Crystal & Method & Remark & Solute segregation energy from the preferred site in bulk rhodium (negative for binding) [eV] \\
\hline
Ti diffusion along the Σ7 (321)[-111] symmetric tilt grain boundary in fcc Rh & RPBE & the same calculation in r2SCAN missed its lab check & -0.03 \\